With DFT (r2SCAN), we obtain for orthorhombic ordered Zr0.5Ti0.5Si (Pmmn, #59) an electronic DOS in a window of about ±0.2 eV centered on the Fermi energy of 0.394 states/eV per atom.
With rev-vdW-DF2, we obtain for HfZrCN (P2/m) (-1.5% uniaxial strain along [001]) a volume per atom of 12.2 Å³/atom.